formula, case, theory, remark, result
amorphous In2O3, "In atom (bonded to 6 O; 3.50 Å from the defect) at an O vacancy (charge 0; the missing O was bonded to 3 In; nearest metals In at 1.8 Å, In at 2.0 Å, In at 2.6 Å, In at 3.5 Å and In at 3.8 Å)", r2SCAN, "such values missed their lab check, which had only other elements; a learned potential made the glass; the structure isn't a minimum in HSE06", QCC C_Q for In-115 -189 MHz; asymmetry ηQ of the quadrupole coupling tensor 0.58
non-crystalline In–Ga–Zn oxide with [In]:[Ga]:[Zn] = 1:1:2, "In atom (bonded to 5 O; 3.64 Å from the defect) at interstitial H (charge -1; as H on metal; nearest metals Ga at 1.7 Å, In at 1.9 Å, Zn at 2.8 Å, Zn at 2.9 Å and Zn at 3.2 Å)", HSE06 on r2SCAN geometries, "such values missed their lab check, which had only other elements; a learned potential made the glass; usually not the lowest form at this charge", QCC C_Q for In-115 274 MHz
amorphous indium gallium oxide with an atomic In:Ga ratio of 2:1, "In atom (bonded to 5 O and 1 H; to 5 O without the defect; 2.08 Å from the defect) at an O vacancy holding one H (charge +1; as H on metal; the missing O was bonded to 2 In and 1 Ga; nearest metals Ga at 1.9 Å, In at 2.1 Å, In at 2.7 Å, In at 3.3 Å and In at 3.5 Å)", r2SCAN, "such values missed their lab check, which had only other elements; a learned potential made the glass; the sign means little, as η is near 1", QCC C_Q for In-115 299 MHz; asymmetry ηQ of the quadrupole coupling tensor 0.97
non-crystalline In–Ga–Zn oxide with [In]:[Ga]:[Zn] = 1:2:1, "In atom (bonded to 6 O at 2.06 to 2.59 Å), quenched, defect-free, sample ID 8", r2SCAN with semicore states, "such values missed their lab check, which had only other elements; a learned potential made the glass", QCC C_Q for In-115 228 MHz